Calculated properties

MoBr4 on Mo(110) with 10.7 preadsorbed H atoms per nm² (A = 1.12 nm²) was studied in r2SCAN+rVV10//rev-vdW-DF2 (remark: the same calculation in rev-vdW-DF2 missed its lab check on clean surfaces; it may split as it lands; an adsorbed state may be short-lived), where its change in adsorption energy from the clean surface (positive if weaker) equals 1.47 eV.

Within RPBE//rev-vdW-DF2, HCO adsorbed on the (111) face of rhodium with an existing adlayer of 1.3 acac/nm² (1.57 nm² cell, acac: acetylacetonate) (remark: the same calculation in rev-vdW-DF2 missed its lab check on clean surfaces; an adsorbed state may be short-lived; the clean surface's cell may differ in width) is found to have a change in adsorption energy from the clean surface (positive if weaker) of 0.01 eV.

Within r2SCAN+rVV10//rev-vdW-DF2, atomic Cl adsorbed on Ni/Si-terminated NiSi(111) precovered with 1.9 dmap per nm² (1.54 nm² cell, dmap: 1-dimethylamino-2-propoxide) (remark: the same calculation in rev-vdW-DF2 missed its lab check on clean surfaces; the layer has a lower arrangement that the search missed; the clean surface's cell may differ in width) is found to have a change in adsorption energy from the clean surface (positive if weaker) of -0.04 eV.